Calculated properties

[r²SCAN+rVV10] monoclinic C₈H₁₂N₂O₃ (P2₁, no. 4): electron effective mass me* along the b direction = 1.3 m_e, electron effective mass at 2° from the normal to the ab plane = 1.4 m_e, me* (2° from [100]) = 2.2 m_e
[r²SCAN with spin–orbit coupling] cubic Ir₂MnTi (Fm3̄m, no. 225): total spin magnetisation (μ₀M_spin) = 1.00 T
[r2SCAN] RuIr5Ga6 (Immm), 193Ir Mössbauer spectrum: mean IS (vs. metallic Ir) = -1.19 mm/s
[r2SCAN] rhombohedral Ca₃CdC₄O₁₂ (R32, no. 155): energy above the convex hull = 35 meV per atom, cohesive energy Ec = 5.76 eV atom⁻¹, density ρ = 3.16 g/cc
[r2SCAN] LaPt2In5 (Immm): average Bader volume per La atom = 24.5 Å³, average Bader volume per Pt atom = 26.1 Å³, average Bader volume per In atom = 21.5 Å³
[r²SCAN+U] orthorhombic potassium hypochromate (Fmm2, no. 42): V/N = 17.2 Å³ per atom
[HSE06] monoclinic TaYbF₇ (P2₁/m, no. 11): computed direct band gap = 1.55 eV, computed band gap with SOC = 0.99 eV, computed Eg^dir (with SOC) = 0.99 eV
[r2SCAN] tetragonal Co₄Ti₅Zr (P4/mmm, no. 123): C11 = 251 GPa, C12 = 81.9 GPa, C13 = 98.1 GPa, C33 = 198 GPa, C44 = 80.9 GPa, C66 = 75.1 GPa
[r2SCAN] trigonal Cr₄CoTe₈ (P3̄m1, no. 164): average partial charge on cobalt by Bader partitioning = 0.23 e, average partial charge on chromium by Bader partitioning = 0.98 e, average partial charge on tellurium by Bader partitioning = -0.52 e
[r2SCAN] tetragonal ZrScY₂O (P4/mmm, no. 123): magnetic moment = 0.00 μB/atom
[r2SCAN] K3Ca2PdO6 (C2/m): average Bader volume per K atom = 17.7 Å³, average Bader volume per Ca atom = 11.7 Å³, average Bader volume per Pd atom = 11.3 Å³, average Bader volume per O atom = 14.7 Å³
[r²SCAN+U] rhombohedral iron(III) selenate (R3̄, no. 148): Pugh ratio (K/G) = 1.59, vl = 4.82 km/s, shear sound velocity = 2.82 km/s, mean sound velocity vm = 3.12 km/s, ΘD = 383 K, lower limit of lattice thermal conductivity = 0.99 W m-1 K-1